Simulation summary

MgAu2F8 (space group C2/m), -3% biaxial strain in the (001) plane; HSE06+D3(BJ) (remark: without LO-TO splitting); highest phonon wavenumber at q = 0 (without LO–TO splitting) 667 cm^-1
L12 CoNi3 (space group Pm-3m), +2.4% biaxial strain in the (001) plane; SOGGA (remark: without LO-TO splitting); highest phonon wavenumber at q = 0 (without LO–TO splitting) 293 cm^-1
STeW (space group F-43m), on the lattice of SnSTe; r2SCAN meta-GGA (remark: without LO-TO splitting); highest phonon wavenumber at q = 0 (without LO–TO splitting) 403 cm^-1
W4C3 (space group I4/mmm); DFT (PBEsol) (remark: without LO-TO splitting); highest phonon wavenumber at q = 0 (without LO–TO splitting) 728 cm^-1